Computed values

adsorbate-free Rh(111), surface Rh atom (bonded to 9 Rh, and to S of the adsorbate; 0.1 Å above the adsorbate-free surface's top heavy atom) beside intact adsorbed thiophene, coverage 1.01 per nm² by r²SCAN+rVV10 (remark: at best metastable, as a reacted form is lower) → shortest bond length Rh-Rh 2.67 Å, longest bond length Rh-Rh 2.74 Å, bond length Rh-S (to the adsorbate) 2.26 Å